formula  space group  functional  mean interband ε2 from 800 to 2500 nm
ZrNi₂Rh  P4/mmm, #123  DFT-r2SCAN  20
Zr₆TaZn₅  Immm, #71  DFT-r2SCAN  30
MAX-phase Ta₂GaC  -  DFT-r2SCAN  23
RbGa₇  R-3m, #166  DFT-r2SCAN  20
BaMgSn3  I4mm  DFT-r2SCAN  18
Y₅As₄S  I4/m, #87  DFT-r2SCAN  0.55
LaV₂Ge₂  I4/mmm, #139  DFT-r2SCAN  25
TiNbAlC  P-3m1, #164  DFT-r2SCAN  33
LaCu₄P₃  P4/nmm, #129  DFT-r2SCAN  7.4
Rh2InGa  P4/mmm  DFT-r2SCAN  19
Co₂CrGa  P4/mmm, #123  DFT-r2SCAN  27
Nb₄SbS₈  P6₃/mmc, #194  DFT-r2SCAN  4.5
BaYb₂Sb₂  P-3m1, #164  r2SCAN+rVV10  3.9
Ti₄NbMn  C2/m, #12  DFT-r2SCAN  46
Ba₂Zn₃Ga₄Al  P-4m2, #115  DFT-r2SCAN  23
Ba₄Pd₃Ge  Pmm2, #25  DFT-r2SCAN  16
TiCuGeAs  P4/nmm, #129  DFT-r2SCAN  34
NbCuGa  P2₁/m, #11  DFT-r2SCAN  33
Mg8InBi6  R-3  r2SCAN+rVV10  7.9
PdPt₅Sn₂  Pbam, #55  DFT-r2SCAN  23
V2W6Mo  P-3m1  DFT-r2SCAN  36
Sc₃Ni₄Ge₄  Immm, #71  DFT-r2SCAN  23
ZrRhGa  Pnma, #62  DFT-r2SCAN  35
YAuSi₂  Cmcm, #63  DFT-r2SCAN  34